Simulation summary

1. Fe2Co3Zn (Cmmm): r2SCAN interband contribution to ε_2 at 0.5 eV 27, interband contribution to ε_2 at 0.75 eV 23, interband contribution to ε_2 at 1 eV 15, interband contribution to ε_2 at 1.25 eV 22, interband contribution to ε_2 at 1.5 eV 26, interband contribution to ε_2 at 2 eV 21
2. Sr2Zn3GaGe4 (P-4m2): r2SCAN interband contribution to ε_2 at 3 eV 20, interband contribution to ε_2 at 5 eV 6.9
3. CoCu (R-3m): r2SCAN interband contribution to ε_2 at 0.5 eV 63, interband contribution to ε_2 at 0.75 eV 75, interband contribution to ε_2 at 1 eV 60, interband contribution to ε_2 at 1.25 eV 45, interband contribution to ε_2 at 1.5 eV 29, interband contribution to ε_2 at 2 eV 20
4. Y3Au4Si2 (C2/m): r2SCAN interband contribution to ε_2 at 0.5 eV 36, interband contribution to ε_2 at 0.75 eV 51, interband contribution to ε_2 at 1 eV 45, interband contribution to ε_2 at 1.25 eV 31, interband contribution to ε_2 at 1.5 eV 26, interband contribution to ε_2 at 2 eV 15
5. CaPt2InGe (P4/nmm): r2SCAN interband contribution to ε_2 at 3 eV 7.5, interband contribution to ε_2 at 5 eV 6.4
6. PdCu4Au3 (Pmma): r2SCAN interband contribution to ε_2 at 3 eV 8.2, interband contribution to ε_2 at 5 eV 4.7
7. SrMgZn2Ga2 (P-3m1): r2SCAN interband contribution to ε_2 at 3 eV 13, interband contribution to ε_2 at 5 eV 5.5
8. Ni6InBi (P4/mmm): r2SCAN interband contribution to ε_2 at 3 eV 9.0, interband contribution to ε_2 at 5 eV 9.2
9. YAg2Al5 (Immm): r2SCAN interband contribution to ε_2 at 0.5 eV 29, interband contribution to ε_2 at 0.75 eV 36, interband contribution to ε_2 at 1 eV 40, interband contribution to ε_2 at 1.25 eV 39, interband contribution to ε_2 at 1.5 eV 38, interband contribution to ε_2 at 2 eV 32
10. RbNa2Si17 (Fd-3m): r2SCAN interband contribution to ε_2 at 0.5 eV 51, interband contribution to ε_2 at 0.75 eV 19, interband contribution to ε_2 at 1 eV 7.6, interband contribution to ε_2 at 1.25 eV 3.2, interband contribution to ε_2 at 1.5 eV 2.3, interband contribution to ε_2 at 2 eV 1.2
11. Y6SnS4 (Cmcm): r2SCAN interband contribution to ε_2 at 3 eV 5.5, interband contribution to ε_2 at 5 eV 4.6
12. Ti4InC2Sb (P-6m2): r2SCAN interband contribution to ε_2 at 0.5 eV 71, interband contribution to ε_2 at 0.75 eV 43, interband contribution to ε_2 at 1 eV 33, interband contribution to ε_2 at 1.25 eV 26, interband contribution to ε_2 at 1.5 eV 25, interband contribution to ε_2 at 2 eV 17
13. NpIr2B2C (I4/mmm): r2SCAN interband contribution to ε_2 at 3 eV 16, interband contribution to ε_2 at 5 eV 8.0
14. NbRh2 (Cmmm): r2SCAN interband contribution to ε_2 at 3 eV 33, interband contribution to ε_2 at 5 eV 10
15. ZrAu4Ga2 (R-3m): r2SCAN interband contribution to ε_2 at 3 eV 11, interband contribution to ε_2 at 5 eV 7.1
16. YThPt6 (P4/mmm): r2SCAN interband contribution to ε_2 at 0.5 eV 12, interband contribution to ε_2 at 0.75 eV 6.5, interband contribution to ε_2 at 1 eV 3.3, interband contribution to ε_2 at 1.25 eV 3.1, interband contribution to ε_2 at 1.5 eV 6.8, interband contribution to ε_2 at 2 eV 27
17. PtSc6Se3S2 (C2/m): r2SCAN interband contribution to ε_2 at 0.5 eV 60, interband contribution to ε_2 at 0.75 eV 34, interband contribution to ε_2 at 1 eV 27, interband contribution to ε_2 at 1.25 eV 17, interband contribution to ε_2 at 1.5 eV 10, interband contribution to ε_2 at 2 eV 7.6
18. CePa8 (I4/mmm): r2SCAN interband contribution to ε_2 at 0.5 eV 84, interband contribution to ε_2 at 0.75 eV 61, interband contribution to ε_2 at 1 eV 55, interband contribution to ε_2 at 1.25 eV 56, interband contribution to ε_2 at 1.5 eV 50, interband contribution to ε_2 at 2 eV 39
19. SrPt3Au9 (C2/m): r2SCAN interband contribution to ε_2 at 3 eV 12, interband contribution to ε_2 at 5 eV 5.5
20. Cu2BSe3 (Cmc21): r2SCAN interband contribution to ε_2 at 0.5 eV 29, interband contribution to ε_2 at 0.75 eV 23, interband contribution to ε_2 at 1 eV 9.7, interband contribution to ε_2 at 1.25 eV 5.5, interband contribution to ε_2 at 1.5 eV 2.5, interband contribution to ε_2 at 2 eV 0.63
21. HfCuSi (Pnma): r2SCAN interband contribution to ε_2 at 0.5 eV 37, interband contribution to ε_2 at 0.75 eV 32, interband contribution to ε_2 at 1 eV 29, interband contribution to ε_2 at 1.25 eV 23, interband contribution to ε_2 at 1.5 eV 18, interband contribution to ε_2 at 2 eV 19
22. Sc2PTe (R3m): r2SCAN interband contribution to ε_2 at 0.5 eV 0.00, interband contribution to ε_2 at 0.75 eV 0.06, interband contribution to ε_2 at 1 eV 2.4, interband contribution to ε_2 at 1.25 eV 7.0, interband contribution to ε_2 at 1.5 eV 10, interband contribution to ε_2 at 2 eV 11
23. La2Pd4Ga3Bi (P-4m2): r2SCAN interband contribution to ε_2 at 0.5 eV 79, interband contribution to ε_2 at 0.75 eV 61, interband contribution to ε_2 at 1 eV 37, interband contribution to ε_2 at 1.25 eV 29, interband contribution to ε_2 at 1.5 eV 25, interband contribution to ε_2 at 2 eV 13
24. Sc3Ni4Si4 (Immm): r2SCAN interband contribution to ε_2 at 0.5 eV 26, interband contribution to ε_2 at 0.75 eV 19, interband contribution to ε_2 at 1 eV 20, interband contribution to ε_2 at 1.25 eV 26, interband contribution to ε_2 at 1.5 eV 24, interband contribution to ε_2 at 2 eV 19